Calculated properties

PBEsol+DMFT run on KNaMoO2F4 [P4/nmm], (100) surface, 6.0 Å film finished: calculated band gap = 2.74 eV
DFT-PBEsol run on InZr2Mg (100) [I4/mmm], film thickness 4.4 Å finished: calculated band gap = 0.00 eV
DFT-HSE06 run on GaAuTe2 [I-42d] finished: calculated band gap = 0.20 eV
HSE12s+SOC run on Sn2ZnPdSr, slab cut parallel to the (100) plane, ca. 9 Å thick, in the ordered crystal's own setting, outermost Pd sites occupied by Ni finished: calculated band gap = 0.00 eV
HSE12 run on Al5P2As2Sb [R3m] finished: calculated band gap = 1.16 eV
HSEsol run on La2Pd2Au3 [C2/m] finished: calculated band gap = 0.00 eV
DFT-r2SCAN run on MgPtAs [F-43m] finished: calculated band gap = 0.00 eV
DFT-HSE06 run on GaAlIn8As10 [Cm] finished: calculated band gap = 0.65 eV
DFT-HSE06 run on Al3GaW3Ge2 (001) [C2], film thickness 20.0 Å finished: calculated band gap = 0.00 eV
r2SCAN+D3(BJ) run on SiTe2 [P21/c], sheet, 1 layer finished: calculated band gap = 1.71 eV
DFT (LDA) run on Sn4AuNi2 (11-20) [R-3m], film thickness 10.5 Å finished: calculated band gap = 0.00 eV
optB86b-vdW run on TiW2SiC4 (11-20) [P3m1], film thickness 8.0 Å (remark: doubtful: the gap is so narrow that the bands may be crossed or inverted) finished: calculated band gap = 0.07 eV
DFT-HSE06 run on MnTe2 (manganese ditelluride) [P-3m1] finished: calculated band gap = 0.00 eV
DFT-HSE06 run on LaRuCo2 [R3m] finished: calculated band gap = 0.00 eV
HISS+SOC run on CdTlAsBr6 (11-20) [P312], film thickness 3.5 Å finished: calculated band gap = 3.03 eV
rVV10 run on ScTeI [Pmmn], ultrathin sheet, number of layers: 3 finished: calculated band gap = 0.68 eV
HISS run on GaInPAs (010) [Pmm2], film thickness 18.3 Å finished: calculated band gap = 1.47 eV
DFT-r2SCAN run on Ta3TiZrSi4 [P2_1] finished: calculated band gap = 0.00 eV
DFT-r2SCAN run on PbHf3 [Pm-3m] finished: calculated band gap = 0.00 eV
DFT-HSE06 run on Al5S8 (001) [F-43m], film thickness 4.9 Å finished: calculated band gap = 0.00 eV
DFT-HSE06 run on Co4HgCu3S8 [R-3m] finished: calculated band gap = 0.00 eV
optB88-vdW run on PtSnHfS6 [P312], ultrathin sheet, thickness 1 layer finished: calculated band gap = 1.54 eV
HISS run on Ru3Nb2Ti (10-10) [P-3m1], film thickness 11.4 Å finished: calculated band gap = 0.00 eV
DFT-r2SCAN run on Sn4Rh [I4_1/acd] finished: calculated band gap = 0.00 eV